DFT results

According to vdW-DF-C09, CdLiRbF₆ (P312) has an elastic constant C33 of 35.10 GPa, an elastic constant C44 of 14.67 GPa, a Poisson's ratio (Hill) of 0.400, an aggregate compressional wave velocity V_P of 3.277 km/s, a v_t (polycrystal) of 1.341 km/s and an elastic Debye temperature θ_D of 176.6 K.

At the DFT (r2SCAN) level, Y4Te3 (R-3m) shows an elastic constant C33 of 89.43 GPa, an elastic constant C44 of 41.75 GPa, a Poisson's ratio (Hill) of 0.281, an aggregate compressional wave velocity V_P of 4.137 km/s, a v_t (polycrystal) of 2.284 km/s and an elastic Debye temperature θ_D of 241.9 K.

According to DFT (r2SCAN), Sb6O8S (R-3) has an elastic constant C33 of 55.43 GPa, an elastic constant C44 of 8.37 GPa, a highest Γ-point phonon frequency of the simulation cell of 699.1 cm^-1, a Poisson's ratio (Hill) of 0.286, an aggregate compressional wave velocity V_P of 3.242 km/s and a v_t (polycrystal) of 1.774 km/s.

According to SG4, IrRhBaSi₂ (I-4m2) has an elastic constant C33 of 68.58 GPa, an elastic constant C44 of 68.38 GPa, a Poisson's ratio (Hill) of 0.195, an aggregate compressional wave velocity V_P of 4.435 km/s, a v_t (polycrystal) of 2.732 km/s and an elastic Debye temperature θ_D of 333.8 K.

According to HSE06+D3(BJ), Nb₂HfS₆ (P-31m) has an elastic constant C33 of 73.11 GPa, an elastic constant C44 of 25.58 GPa and a Poisson's ratio (Hill) of 0.192.

According to DFT-PBEsol, Ga₂ZnAgLa (I-4m2) has an elastic constant C33 of 129.4 GPa, an elastic constant C44 of 53.40 GPa, an orientationally averaged unscreened plasma frequency of 5.342 eV, an intraband plasma frequency ω_p (E ∥ ab) of 5.005 eV, a Drude plasma energy ħω_p along the c axis of 5.959 eV and a bulk resistivity × MFP, directional mean of 13.94 10⁻¹⁶ Ω m².

At the DFT-PBEsol level, ordered SnS₁.₇₅Te₀.₂₅ (R3m) shows an elastic constant C33 of 87.67 GPa, an elastic constant C44 of 24.03 GPa, a Poisson's ratio (Hill) of 0.246, an aggregate compressional wave velocity V_P of 3.897 km/s, a v_t (polycrystal) of 2.263 km/s and an elastic Debye temperature θ_D of 258.0 K.

According to DFT-PBEsol, AuMgBa (P4/nmm) has an elastic constant C33 of 21.21 GPa, an elastic constant C44 of 14.14 GPa, an orientationally averaged unscreened plasma frequency of 4.130 eV, an intraband plasma frequency ω_p (E ∥ ab) of 4.597 eV, a Drude plasma energy ħω_p along the c axis of 2.983 eV and a bulk resistivity × MFP, directional mean of 14.86 10⁻¹⁶ Ω m².

According to DFT (r2SCAN), RuNb₂Ta₂ (I4/mmm) has an elastic constant C33 of 349.1 GPa, an elastic constant C44 of 81.12 GPa, a Poisson's ratio (Hill) of 0.328, an aggregate compressional wave velocity V_P of 5.120 km/s, a v_t (polycrystal) of 2.591 km/s and an elastic Debye temperature θ_D of 336.4 K.

According to DFT-PBEsol, Hf4GaPC2 (P-6m2) has an elastic constant C33 of 288.3 GPa, an elastic constant C44 of 127.9 GPa, a Poisson's ratio (Hill) of 0.223, an aggregate compressional wave velocity V_P of 5.274 km/s, a v_t (polycrystal) of 3.151 km/s and an elastic Debye temperature θ_D of 417.6 K.

According to DFT-PBEsol, CuMgTeF (P4/nmm) has an elastic constant C33 of 111.4 GPa, an elastic constant C44 of 9.92 GPa, a Poisson's ratio (Hill) of 0.417, an aggregate compressional wave velocity V_P of 3.867 km/s, a v_t (polycrystal) of 1.460 km/s and an elastic Debye temperature θ_D of 194.2 K.

According to DFT-PBEsol, Au₃Ba₂ (R-3m) has an elastic constant C33 of 37.66 GPa, an elastic constant C44 of 20.80 GPa, an orientationally averaged unscreened plasma frequency of 3.621 eV, an intraband plasma frequency ω_p (E ∥ ab) of 3.668 eV, a Drude plasma energy ħω_p along the c axis of 3.525 eV and a bulk resistivity × MFP, directional mean of 21.61 10⁻¹⁶ Ω m².

At the DFT-PBEsol level, Fr₃TeS (P-6) shows an elastic constant C33 of 18.78 GPa, an elastic constant C44 of 8.27 GPa, a highest Γ-point phonon frequency of the simulation cell of 466.1 cm^-1, a Poisson's ratio (Hill) of 0.306, an aggregate compressional wave velocity V_P of 1.925 km/s and a v_t (polycrystal) of 1.018 km/s.

At the HSEsol level, Ti4Zn (I4/mmm) (remark: doubtful: it relaxed to a cell whose proportions differ from the given one's by over 8%) shows an elastic constant C33 of 154.6 GPa, an elastic constant C44 of 129.8 GPa, a Poisson's ratio (Hill) of 0.275, an aggregate compressional wave velocity V_P of 6.457 km/s, a v_t (polycrystal) of 3.598 km/s and an elastic Debye temperature θ_D of 471.4 K.

According to hybrid DFT (HSE06), Sn₅Si₂C (P3m1) has an elastic constant C33 of 145.1 GPa, an elastic constant C44 of 30.32 GPa, a Poisson's ratio (Hill) of 0.272, an aggregate compressional wave velocity V_P of 4.444 km/s, a v_t (polycrystal) of 2.487 km/s and an elastic Debye temperature θ_D of 278.3 K.

At the DFT-PBEsol level, Zr3Nb2MoN6 (P3m1) shows an elastic constant C33 of 546.7 GPa, an elastic constant C44 of 85.76 GPa, a Poisson's ratio (Hill) of 0.319, an aggregate compressional wave velocity V_P of 7.579 km/s, a v_t (polycrystal) of 3.909 km/s and an elastic Debye temperature θ_D of 586.8 K.